| Formula | System | Method | Remark | Energy relative to the bulk rutile (P42/mnm) phase without strain [meV per cation] | Energy of the equally strained crystal that it was cut from relative to the bulk rutile (P42/mnm) phase without strain [meV per cation] |
|---|---|---|---|---|---|
| freestanding anatase (I41/amd) TiO2 (001) slab with 6 cation layers | under +2% biaxial strain, clean surfaces | LDA on r²SCAN+rVV10 geometries | not checked against measurements; these methods wrongly put other TiO2 phases below rutile | 432.4 | 12.4 |